Computed values

Q: What does DFT (r2SCAN) give for C2 V1 Zr1 (C2/m, No. 12)?
A: The atomic volume is 11.0 A^3/atom.

Q: What does HSE06@PBE give for a two-dimensional crystal of Cl1 P1 W1 (both in-plane lattice constants changed by +4%) (remark: doubtful)?
A: The valence band maximum below the vacuum level is 6.37 eV.

Task: estimate the DFT-PBEsol result for ordered Mg<sub>0.4</sub>Zn<sub>0.6</sub>O (I-4m2, No. 119) (+0.75% uniaxial deformation along [001]).
Answer: energy difference ΔE with respect to the unstrained lattice 0.139 meV/atom and σ<sub>uniaxial</sub> (tensile > 0) 0.407 GPa

Task: estimate the MACE-MPA-0 (machine-learned potential) result for MoP2 (C2/m) (+2% uniaxial strain along [010]).
Answer: energy difference ΔE with respect to the unstrained lattice 4.068 meV/atom and σ<sub>uniaxial</sub> (tensile > 0) 4.378 GPa